{"compound": "the first transition state in the aqueous cleavage of the Ta-O bond of TaO(OH)2-OTaO(OH)2 (a cluster model of Ta2O5) by HF2⁻", "system": "no further explicit waters, etchant at 1 mol/L, a path on which the metal first binds the new group; at this point: Ta-F forms and H transfer", "method": "ωB97M-V/SMD//B3LYP-D4", "Wiberg bond index of the Ta–O bond to the leaving group": 0.86, "intrinsic atomic orbital (IAO) charge on the Ta center [e]": 1.99, "q_IAO(leaving O) [e]": -0.83, "WBI of the forming Ta–F bond": 0.04}
{"compound": "first transition state in the aqueous cleavage of the Ta-O bond of TaO(OH)2-OTaO(OH)2 (a cluster model of Ta2O5) by HO2⁻ (keeping its O-O bond)", "system": "3 further explicit waters, etchant at 1 mol/L, a path on which the metal first binds the new group; at this point: Ta-O forms", "method": "ωB97M-V/SMD//B3LYP-D4", "Wiberg bond index of the Ta–O bond to the leaving group": 0.76}